Computed values

Formula  Symmetry  Case  Method  Remark  Result
Cu2GaAlSe4  I-4  +3% uniaxial strain along [100]  PET-OMAD-S (machine-learned potential)  -  energy relative to the unstrained cell 2.783 meV/atom; uniaxial stress, positive in tension 1.459 GPa
rock-salt lead monotelluride  -  +0.5% uniaxial strain along [001]  PW91  -  energy relative to the unstrained cell 0.250 meV/atom; uniaxial stress, positive in tension 0.516 GPa
rhombohedral BiAlO3  R3m, no. 160  +2.4% biaxial strain in the (0001) plane  r²SCAN  -  energy relative to the unstrained cell 14.20 meV/atom; mean in-plane stress, positive in tension 8.502 GPa
CsInCl4  P42/nmc  -0.75% biaxial strain in the (001) plane  PBEsol  -  energy relative to the unstrained cell 0.371 meV/atom; mean in-plane stress, positive in tension -0.134 GPa; hole mass (harmonic mean over directions) 5.999 m_e
orthorhombic PtPdSi2  Pmc21, no. 26  +1% biaxial strain in the (001) plane  PET-OMat-S (machine-learned potential)  -  energy relative to the unstrained cell 2.073 meV/atom; mean in-plane stress, positive in tension 2.059 GPa
Ga3O4  Fd-3m  +0.8% uniaxial strain along [001]  MACE-MPA-0 (machine-learned potential)  -  energy relative to the unstrained cell 0.231 meV/atom; uniaxial stress, positive in tension 0.819 GPa
Cu2CdSnO4  C2/m  +1.5% biaxial strain in the (001) plane  MACE-MPA-0 (machine-learned potential)  -  energy relative to the unstrained cell 3.933 meV/atom; mean in-plane stress, positive in tension 2.835 GPa
Ruddlesden-Popper Ba2ZrS4  -  +1% biaxial strain in the (001) plane  LDA  -  energy relative to the unstrained cell 2.487 meV/atom; mean in-plane stress, positive in tension 1.460 GPa
trigonal tellurium  P3121, no. 152  +1.5% biaxial strain in the (10-10) plane  SevenNet-0+D3(BJ) (machine-learned potential)  doubtful  energy relative to the unstrained cell 0.664 meV/atom; mean in-plane stress, positive in tension 0.254 GPa
monoclinic ZnSnO3 (zinc tin trioxide)  C2/m, no. 12  +1.5% shear strain between [100] and [010]  MACE-MPA-0 (machine-learned potential)  -  energy relative to the unstrained cell 0.581 meV/atom; shear stress 0.972 GPa
SiO2  P6422  +1.6% biaxial strain in the (0001) plane  PBEsol  -  energy relative to the unstrained cell 2.962 meV/atom; mean in-plane stress, positive in tension 2.274 GPa
rhombohedral ordered Mg0.4Zn0.6O  R3m, no. 160  -3% biaxial strain in the (10-10) plane, other dimensions held  PBEsol  -  energy relative to the unstrained cell 22.25 meV/atom; mean in-plane stress, positive in tension -10.26 GPa
monoclinic HfWTi2O8  Pm, no. 6  +0.5% biaxial strain in the (001) plane  SevenNet-0 (machine-learned potential)  -  energy relative to the unstrained cell 0.378 meV/atom; mean in-plane stress, positive in tension 1.036 GPa
In5P4As  R3m  +1.5% biaxial strain in the (0001) plane  MACE-MPA-0 (machine-learned potential)  -  energy relative to the unstrained cell 4.731 meV/atom; mean in-plane stress, positive in tension 1.819 GPa
HfPtSe4  P2/m  +3% biaxial strain in the (100) plane, other dimensions held  rev-vdW-DF2  -  energy relative to the unstrained cell 16.75 meV/atom; mean in-plane stress, positive in tension 3.573 GPa
rhombohedral ordered Hg0.5Zn0.5Se0.5Te0.5  R3m, no. 160  -3% biaxial strain in the (10-10) plane, other dimensions held  r²SCAN  -  energy relative to the unstrained cell 20.77 meV/atom; mean in-plane stress, positive in tension -3.980 GPa